Simulation summary

bare RuAl(110), surface Ru atom (bonded to 6 Al and 4 Ru, and to Cl of the adsorbate; 0.1 Å above the adsorbate-free surface's top heavy atom; one of 2 alike) beside reacted AlMeCl2 (split into CH3AlCl (on Ru) and Cl (on Al and Ru)), coverage 1.00 per nm² by r2SCAN ΔSCF on r2SCAN+rVV10 geometries (remark: its lab check passed, but had no case like this; other products may be lower) => XPS chemical shift of Ru 3d5/2 from the substrate component -0.05 eV, initial-state part of BE(Ru 3d5/2) − BE(substrate Ru 3d5/2) 0.09 eV, core-hole screening contribution to the Ru 3d5/2 BE shift relative to the substrate signal -0.14 eV